First-principles data

Bi<sub>4</sub>K<sub>2</sub>O<sub>11</sub> [R-3c] by r²SCAN -> energy of formation -1.11 eV per atom